First-principles data

Crystal & Symmetry & System & Functional & Remark & Result \\
\hline
TaMoN$_{2}$ & P$\bar{3}$m1 & vanadium atom occupying a Mo lattice site (site 1 of 2), substituted fraction x = 1/8 & DFT (PBE) & - & density of states within about 0.4 eV of the Fermi level 0.427 states/eV per atom \\
Ga$_{5}$AlN$_{4}$P$_{2}$ & P3m1 & neutral Al on the Ga site (site 4 of 5), 36-atom host supercell & PW91 & - & density of states within about 0.4 eV of the Fermi level 0.065 states/eV per atom \\
Nb$_{2}$W$_{2}$S$_{5}$Te$_{3}$ & Pm & - & r2SCAN+D3(BJ) & doubtful: the average over energy may be far from the value at the Fermi level itself, and can even change the other way & density of states within about 0.4 eV of the Fermi level 0.327 states/eV per atom \\
TiNbAl$_{6}$ & C2/m & neutral Nb on the Al site (next to 8 Al, 3 Nb and 1 Ti), 24-atom host supercell & DFT (LDA) & - & density of states within about 0.4 eV of the Fermi level 0.375 states/eV per atom \\
CoNiSi4 & I41/amd & - & DFT (r2SCAN) & - & density of states within about 0.4 eV of the Fermi level 0.166 states/eV per atom \\
ScAg$_{2}$Al & Fm$\bar{3}$m & neutral missing Sc atom, 32-atom host supercell & DFT (PBEsol) & - & density of states within about 0.4 eV of the Fermi level 0.435 states/eV per atom \\
Pa & Fm$\bar{3}$m & - & DFT (r2SCAN) & - & density of states within about 0.4 eV of the Fermi level 1.702 states/eV per atom \\
Zr$_{3}$TiN$_{4}$ & P4/mmm & neutral missing Ti atom, 32-atom supercell at +0.75% (001) epitaxial strain & r2SCAN+SOC & - & density of states within about 0.4 eV of the Fermi level 0.325 states/eV per atom \\
Ta$_{3}$WSi$_{2}$ & C2 & As atom occupying a Si lattice site (next to 2 Si and 8 Ta), 8.33% As doping & DFT (PBE) & - & density of states within about 0.4 eV of the Fermi level 0.639 states/eV per atom \\
TiTa$_{7}$Al$_{2}$C$_{6}$ & P3m1 & N atom occupying a C lattice site (site 2 of 6), 16.7% N doping & r2SCAN+rVV10 & - & density of states within about 0.4 eV of the Fermi level 0.346 states/eV per atom \\
CaCdSn & P31m & neutral missing Sn atom (next to 3 Ca and 6 Cd), 27-atom host supercell & DFT (LDA) & - & density of states within about 0.4 eV of the Fermi level 0.267 states/eV per atom \\
FeCoPtNi & Pmmm & - & DFT (r2SCAN) & - & density of states within about 0.4 eV of the Fermi level 0.495 states/eV per atom; spin polarisation near the Fermi level -47.87 %; largest spin moment on one atom 3.172 μB \\